free-standing slab model of the anatase (I41/amd) TiO2 (100) surface containing 8 cation layers, 2×1 supercell, 4 HCl adsorbed on each surface per 72 Å² cell | r²SCAN+rVV10 (remark: not checked against measurements; these methods wrongly put other TiO2 phases below rutile) | total energy minus the energies of bulk rutile (P42/mnm) and isolated HCl at 0 K -53.0 meV per cation | excess energy of the underlying bulk polymorph over bulk rutile (P42/mnm) -4.3 meV per cation